[r²SCAN+rVV10] a-SiO₂ with 4.1 surface OH sites per nm², loss peak (mostly the O-H stretch of OH bonded to Si; the higher in wavenumber of 2 such) in the infrared difference spectrum (after less before, reacting groups only, field normal to the surface, 20 cm-1 line width) of the step O-H* + SiPh(OMe)3 → O-SiPh(OMe)2* + MeOH, 1.5 nm² per periodic cell (remark: not checked against measurements; one small patch, and a learned potential made the glass; the product may have lower forms): magnitude of the negative IR difference peak per cell, as the intensity of one line of equal height = 60 km/mol
[r²SCAN+rVV10] Si(100)-2×1 saturated with one OH and one H per dimer (OH groups aligned on one side of the row), loss peak (mostly the Si-H stretch of SiH bonded to three Si) in the infrared difference spectrum (after less before, reacting groups only, field normal to the surface, 20 cm-1 line width) of the step O-H* + HfCl4 → O-HfCl3* + HCl, 1.2 nm² per periodic cell (remark: not checked against measurements; this method's intensities are noisy on Si and Ge, and weak ones by twofold or more; the product may have lower forms): magnitude of the negative IR difference peak per cell, as the intensity of one line of equal height = 20 km/mol
[r²SCAN+rVV10] H-saturated Ge(100)-2×1 (two H per dimer, one on each Ge), loss peak (mostly the Ge-H stretch of GeH bonded to three Ge) in the infrared difference spectrum (after less before, reacting groups only, field normal to the surface, 20 cm-1 line width) of the step Ge-H* + Hf(NEtMe)4 → Ge-Hf(NEtMe)3* + HNEtMe, 1.3 nm² per periodic cell (remark: not checked against measurements; this method's intensities are noisy on Si and Ge, and weak ones by twofold or more; the product may have lower forms): magnitude of the negative IR difference peak per cell, as the intensity of one line of equal height = 120 km/mol